Calculated properties

Formula, Space group, Case, Method, Remark, Result
a shorted capacitor of tetragonal (P4mm) PbTiO3 (001) between Pt(001) electrodes, -, "17 cation planes thick, ending in TiO2, fcc Pt strained to fit the film, abrupt single-domain model, with Nb in place of all the outermost cations at its top interface", PBEsol with a finer k-mesh on r2SCAN+rVV10 geometries, not checked against measurements, [E(P↑) − E(P↓)]/A -0.50 J/m2
Σ25 (710)[001] symmetric tilt grain boundary in rock-salt TiN, -, -, r2SCAN + Landauer transport, this method missed its lab check on pure metals' clean boundaries; may not be converged, RA product 1.64 fΩ m²; average probability of electron reflection 65.2 %; Landauer G/A 0.3987 ×10¹⁵ S/m²
wurtzite aluminium nitride, -, "Sr incorporated on the Al sublattice (SrAl), charge state -1, free-carrier scattering neglected, defect concentration 1 × 10²⁰ cm⁻³, directionally averaged", PBEsol (partly with r2SCAN force constants) + T-matrix and Boltzmann transport, the same calculation in r2SCAN missed its lab check on dopants that give free carriers; the defect's scattering is probably a little low, lattice thermal conductivity at 300 K with defect scattering from force-constant changes only 131 W/(m·K)
amorphous In2O3, -, "O atom (bonded to 4 In; 3.31 Å from the defect) at an O vacancy holding one H (charge +1; as H on metal; the missing O was bonded to 4 In; nearest metals In at 2.0 Å, In at 2.5 Å, In at 2.6 Å, In at 3.0 Å and In at 3.7 Å)", LAK on r2SCAN geometries, such values missed their lab check; a learned potential made the glass, ¹⁷O quadrupolar coupling constant C_Q -2.83 MHz
wolfram, Im-3m, "random distribution of interstitial nitrogen, N_defects/N_sites = 12.0/100", PBEsol, -, "rms displacement u_rms of atoms from their lattice sites 0.20 angstrom; largest principal strain against the perfect crystal at equal volume (in any cell, uncertain by up to 2 points) 1.3 %; mean number of tungsten neighbours around an interstitial 5.8"
interstitial O in amorphous In-Ga-Zn oxide (In:Ga:Zn = 2:3:1), -, "charge -1, with O bonded to Ga at 1.99 Å, In at 2.20 Å, In at 2.20 Å", r2SCAN, a learned potential made the glass; a lower form of another sort isn't counted, q_Bader of that O -0.93 e
single Sn atom on freestanding pristine monolayer NbS2 in the 1H phase, -, relaxed adsorption geometry, rev-vdW-DF2, the same calculation in r2SCAN+rVV10 missed its lab check, absolute out-of-plane displacement from the sheet mid-plane 3.27 angstrom
gaseous B(AsH3), -, name: (arsine)boron, ωB97X-D3(BJ), -, Hirshfeld charge on B -0.21 e; Hirshfeld charge on the arsine ligand 0.21 e; B Hirshfeld spin population 0.80; Hirshfeld spin population on the arsine ligand 0.20
a-SiO2 (4.1 Si-CH3/nm²), -, "C atom (in C2H4O2; bonded to 2 O and C, and to C of the surface) of reacted acetic acid (turned into C3H7O2 (with CH3 from the slab, on Si)), 0.69 nm⁻² coverage", PBEsol ΔSCF on r2SCAN+rVV10 geometries, "its lab check passed, but had no case like this; one small patch, and a learned potential made the glass; other products may be lower", carbon 1s ionisation energy referred to the adsorbate-free surface's vacuum level after calibration against a single measured line 292.79 eV
hcp Co, P63/mmc, "He migration by the interstitial mechanism, path: the lowest for long-range travel", RPBE, a rival form or path lies close; this method missed its lab check, "volume of migration, defined as +∂Em/∂p 0.6 Å3; rate of change of the diffusion barrier with equibiaxial tensile strain in the (001) plane 37 meV/%; smallest signed change in migration barrier per unit tensile strain over all orientations, uniaxial stress along [100] -3 meV/%; largest (most positive) strain coefficient of the migration energy among orientations, under uniaxial tension along [100] 17 meV/%"
"MgCp2 adsorbed on chlorinated monoclinic HfO2(-111), with 2.3 terminal Cl and 6.9 bridging Cl per nm²", -, molecularly adsorbed at 0.76 per nm², r2SCAN+rVV10, not checked against measurements, "adsorption energy, negative when adsorption is favourable -0.52 eV"
tetragonal (P42/nmc) ZrO2 with Sc on 6.25% of the cation sites and compensating vacancies on 1.56% of the O sites, -, "clamped to the polar phase's (001) plane at 0% biaxial strain, in its own lowest orientation, one quasi-random Zr30Sc2O63 cell", LDA, not checked against measurements, mean optical dielectric constant 5.50